Calculated properties

Be1 Mg1 P4 Pb1 Sn1 (I-4, No. 82) / mBEEF / mean atomic volume 22.8 A^3/atom
Hf3NbC2Si2 (P3m1) / GGA-PBEsol / mean atomic volume 14.7 A^3/atom
Ag1 Bi1 Pd6 (P4/mmm, No. 123), neutral interstitial Bi (Bi_i), supercell of 32 atoms / HSE / electronic density of states near the Fermi level (within about 0.4 eV) 0.329 states/eV per atom
Mg1 Sc1 Zn3 (Cmcm, No. 63), (001)-oriented surface, 8.7 Å thin film / r2SCAN+rVV10 / calculated Eg 0.00 eV
Au4 Cs1 Rb3 (R-3m, No. 166) / GGA-PBEsol / C33 30.20 GPa / C44 7.44 GPa / isotropic Poisson ratio (VRH) 0.275 / longitudinal wave speed cL in a polycrystal 1.925 km/s / transverse acoustic velocity vT in polycrystalline form 1.073 km/s / Debye temperature ΘD from the average sound velocity 110.3 K
Al1 Co2 Ni1 (I-4m2, No. 119), (100)-oriented surface, 7.3 Å thin film / mBEEF (remark: doubtful) / work function Φ 4.70 eV
Hf3 N4 Sc2 (P-3m1, No. 164), substitutional Bi on the Hf site (BiHf) (3-fold site), 1 out of 12 / BEEF-vdW / electronic density of states near the Fermi level (within about 0.4 eV) 0.279 states/eV per atom
Cr12 Fe1 Ru2 (I4/m, No. 87) / r²SCAN (remark: doubtful) / mean atomic volume 11.7 A^3/atom
Bi4 O11 Ta2 (P-1, No. 2), substitutional Ge on the Ta site (GeTa) (site 2 of 2), 1 out of 4 / GGA-PBEsol / total spin moment ms of the cell 0.998 μ_B / highest spin moment of any atom 0.136 μ_B
Fe2CoNi (R3m) / MACE-MPA-0 (machine-learned potential) / mean atomic volume 11.6 A^3/atom
Hf3 N7 Ti1 Zr3 (I4mm, No. 107), substitutional C on the N site (CN) (site 5 of 7), 7.14% C-doped / HISS / electronic density of states near the Fermi level (within about 0.4 eV) 0.264 states/eV per atom
Pt1 Sr1 Zn1 (Pnma, No. 62) / r2SCAN+SOC / electronic density of states near the Fermi level (within about 0.4 eV) 0.333 states/eV per atom
In3Ga3P2Sb4 (Cm) / vdW-DF2 / electronic density of states near the Fermi level (within about 0.4 eV) 0.132 states/eV per atom
S6 Sn3 Te2 Zr1 (Cm, No. 8), substitutional Cl on the S site (ClS) (site 2 of 4), 1 out of 12 / LDA / electronic density of states near the Fermi level (within about 0.4 eV) 0.246 states/eV per atom
B5P2AsBiSb (P1) / PBEsol+D3(BJ) / mean atomic volume 14.2 A^3/atom
N6 Nb1 Ta7 (C2/m, No. 12) / r²SCAN / electronic density of states near the Fermi level (within about 0.4 eV) 0.312 states/eV per atom / isotropic shear modulus μ (Hill approximation) 175.9 GPa / aggregate Young's modulus Y (VRH) 447.2 GPa / frequency of the highest optical mode at Γ in the computed cell 638.7 1/cm / energy of mixing ΔE_mix (reference states: Nb4N3 and Ta4N3, both in space group I4/mmm) 3.373 meV per atom / isotropic Poisson ratio (VRH) 0.271